## tetragonal manganese mononitride, antimony on the manganese site, 1 out of 16
r²SCAN-L results
remark: doubtful: it includes the strain energy of another functional's geometry
substitution energy: 4.26 eV

## ordered In0.25Al0.75N in #38, neutral nitrogen vacancy (next to 3 Al and 1 In), 32 atoms/cell
r²SCAN+D3(BJ)-ATM results
calculated widest gap near the Fermi level: 1.974 eV
calculated gap between filled and empty levels: 0.000 eV

## Sr2ZnGa3Al4 in #115
HSE06 results
density of states within about 0.4 eV of the Fermi level: 0.196 states/eV per atom

## In2Ga3AlAs6 in #25, neutral indium antisite on the gallium site (site 2 of 2), 48 atoms per supercell, pure elements as reference
HSE06 results
formation energy: 0.26 eV

## Ag3Al in C2/c, (001) surface, 4.7 Å film
PBEsol results
calculated band gap: 0.00 eV

## Ga4Al3As7 in #44, sulfur on the arsenic site (site 4 of 7), 1 out of 14
r2SCAN results
lattice constant a: 4.042 Å
lattice constant b: 4.018 Å
lattice constant c: 39.39 Å
mean distance from the doped site to its 4 nearest neighbours: 2.458 Å
change in volume per atom: 0.166 %

## CdSnGe2O7 in #74, neutral tin antisite on the cadmium site, 44 atoms/cell
HSE06 results
calculated widest gap near the Fermi level: 1.490 eV
calculated gap between filled and empty levels: 0.973 eV

## lanthanum stannate (La2Sn2O7) in #227, hafnium on the lanthanum site, 1 out of 8
HSE06 results
calculated widest gap near the Fermi level: 4.130 eV
calculated gap between filled and empty levels: 0.000 eV
observed: undoped La2Sn2O7 (pyrochlore, Fd-3m): band gap = 4.3 eV